Computed values

| Crystal | Symmetry | Case | Theory | Remark | Result |
|---|---|---|---|---|---|
| monoclinic AgCrP2S6 | P2/c | isolated sheet, thickness 1 layer | PBEsol+DMFT | not the ground state | largest lasting moment of a d shell in the paramagnet 3.142 μB; largest instantaneous moment of a d shell 3.349 μB |
| Mn2SnF6 | P-31m | (11-20) surface, 8.3 Å film | PBEsol+DMFT | - | largest lasting moment of a d shell in the paramagnet 4.918 μB; largest instantaneous moment of a d shell 4.926 μB |
| tetragonal Sr2MnTe2F2 | P-4m2 | Cu-for-Mn substitution, site fraction 1/4 | PBEsol+DMFT | - | largest lasting moment of a d shell in the paramagnet 4.795 μB; largest instantaneous moment of a d shell 4.818 μB |
| monoclinic CoNiInSb | P21 | (100) face, film thickness 4.9 Å | PBEsol+DMFT | - | largest lasting moment of a d shell in the paramagnet 0.854 μB; largest instantaneous moment of a d shell 1.559 μB; mass enhancement of the quasiparticles 2.165 |
| rhombohedral Ca2Rh3Zn | R-3m | - | PBEsol+DMFT | - | largest lasting moment of a d shell in the paramagnet 0.116 μB; largest instantaneous moment of a d shell 1.087 μB |
| A15 Cr3Ge | - | As-for-Ge substitution, site fraction 1/8 | PBEsol+DMFT | - | largest lasting moment of a d shell in the paramagnet 0.199 μB; largest instantaneous moment of a d shell 1.962 μB |
| monoclinic Nb3Ru5Co2Ag2 | Pm | - | PBEsol+DMFT | - | largest lasting moment of a d shell in the paramagnet 0.441 μB; largest instantaneous moment of a d shell 1.732 μB |
| MnCuGa | P-62m | Ge substituting for Ga, 1 in 9 | PBEsol+DMFT | - | largest lasting moment of a d shell in the paramagnet 3.100 μB; largest instantaneous moment of a d shell 3.344 μB |